DFT results

MgO (space group Fm-3m), (110) surface, 8.8 Å film | MACE-MPA-0 (machine-learned potential) | γ_surf 2.01 J/m² [experiment: MgO (Fm-3m): mean surface energy = 1 J/m² (298 K, in vacuum or inert gas)]
hexagonal TaGeC2 (space group P6_3mc), (10-10) surface, 5.6-Å-thick slab | DFT-LDA | γ_surf 1.87 J/m²
MoPt2 (space group Immm), (010) surface, 7.9 Å film | PET-MAD-S 1.6 (machine-learned potential) | γ_surf 2.95 J/m²
alpha-lithium aluminum oxide (space group R-3m), (11-20) surface, 5.7-Å-thick slab | PBEsol+D3(BJ) (remark: doubtful: it includes the strain energy of another functional's geometry) | γ_surf 2.81 J/m²
beta-germanium nitride, (0001) surface, 7.8-Å-thick slab | DFT-LDA (remark: doubtful: it includes the strain energy of another functional's geometry) | γ_surf 2.36 J/m²
NaLuS2 (space group R-3m), (11-20) surface, 5.8 Å film | GGA-PBEsol | γ_surf 1.03 J/m²
orthorhombic RuC2 (space group Pmmn), (100) surface, 3.8-Å-thick slab | optB88-vdW (remark: doubtful: it includes the strain energy of another functional's geometry) | γ_surf 3.51 J/m²
HgSnN2 (space group R3m), (11-20) surface, 3.6 Å film | GGA-PBEsol | γ_surf 0.71 J/m²
monoclinic Ti2SiGe (space group C2/m), (100) surface, 4.4-Å-thick slab | GGA-PBEsol | γ_surf 1.13 J/m²
Pt2GeSi (space group Pmc21), (010) surface, 12.0 Å film | PET-MAD-S 1.6 (machine-learned potential) | γ_surf 1.77 J/m²
orthorhombic VW3 (space group Cmmm), (010) surface, 8.9-Å-thick slab | GGA-PBEsol | γ_surf 3.45 J/m²
tetragonal TiRuO4 (space group P-42_1m), (100) surface, 9.3-Å-thick slab | r²SCAN+SOC (remark: doubtful: it includes the strain energy of another functional's geometry) | γ_surf 1.37 J/m²
alpha-quartz germania, (0001) surface, 11.4-Å-thick slab | PBE+D3(BJ) | γ_surf 0.79 J/m²
orthorhombic Zn3S2Se (space group Imm2), (010) surface, 5.8-Å-thick slab | GGA-PBEsol | γ_surf 0.56 J/m²
monoclinic HfTiGeSi3 (space group C2), (100) surface, 8.6-Å-thick slab | MACE-MPA-0 (machine-learned potential) | γ_surf 1.54 J/m²
InGaN2 (space group R-3m), (010) surface, 6.4 Å film | GGA-PBE | γ_surf 1.12 J/m²
4H-silver (space group P6_3/mmc), (0001) surface, 16.5-Å-thick slab | PBE+rVV10L | γ_surf 1.01 J/m² [experiment: Ag (Fm-3m): mean surface energy = 1.14 J/m² (crystal-vapor)]
cubic LuPd3 (space group Pm-3m), (111) surface, 4.6-Å-thick slab | PET-MAD-S 1.6 (machine-learned potential) | γ_surf 1.53 J/m²
In5As2Sb3 (space group R3m), (11-20) surface, 4.5 Å film | r²SCAN | γ_surf 0.38 J/m²
rhombohedral Ti2PtNiGe2 (space group R3m), (11-20) surface, 6.1-Å-thick slab | GGA-PBEsol | γ_surf 2.24 J/m²
CoCu (space group P-6m2), (11-20) surface, 5.0 Å film | MACE-MPA-0 (machine-learned potential) | γ_surf 1.83 J/m²
trigonal SrAl2Si2 (space group P-3m1), (11-20) surface, 6.3-Å-thick slab | PBE+D3 (remark: doubtful: it includes the strain energy of another functional's geometry) | γ_surf 1.01 J/m²
trigonal PtSeTe (space group P3m1), (11-20) surface, 7.8-Å-thick slab | MACE-MPA-0 (machine-learned potential) | γ_surf 0.74 J/m²
stishovite (SiO2) (space group P42/mnm), (110) surface, 5.9 Å film | WC (remark: doubtful: it includes the strain energy of another functional's geometry) | γ_surf 1.01 J/m² [experiment: SiO2 (amorphous): mean surface energy = 0.26 J/m² (296 K, total surface energy (enthalpy), heat of solution)]
monoclinic Li3Zn2SbO6 (space group C2/m), (010) surface, 9.2-Å-thick slab | GGA-PBE | γ_surf 0.88 J/m²
Ga3AlP2As2 (space group R3m), (11-20) surface, 3.9 Å film | r²SCAN (remark: doubtful: it includes the strain energy of another functional's geometry) | γ_surf 0.65 J/m²
rhombohedral ZnSiSb2 (space group R3m), (11-20) surface, 8.5-Å-thick slab | r²SCAN+SOC (remark: doubtful: it includes the strain energy of another functional's geometry) | γ_surf 0.49 J/m²
hexagonal BeZrB (space group P-6m2), (11-20) surface, 6.8-Å-thick slab | PET-MAD-S 1.6 (machine-learned potential) | γ_surf 2.92 J/m²
orthorhombic CdHgS2 (space group Pmn2_1), (100) surface, 12.7-Å-thick slab | revTPSS (remark: doubtful: it includes the strain energy of another functional's geometry) | γ_surf 0.21 J/m²
orthorhombic Li2VAlO4 (space group Pmmn), (100) surface, 8.1-Å-thick slab | GGA-PBEsol | γ_surf 0.71 J/m²
monoclinic magnesium metavanadate (MgV2O6) (space group C2/m), (010) surface, 3.5-Å-thick slab | LAK (remark: doubtful: it includes the strain energy of another functional's geometry) | γ_surf 0.46 J/m²
rhombohedral Si2CGe (space group R3m), (11-20) surface, 3.6-Å-thick slab | revPBE+D3(BJ) (remark: doubtful: it includes the strain energy of another functional's geometry) | γ_surf 1.16 J/m²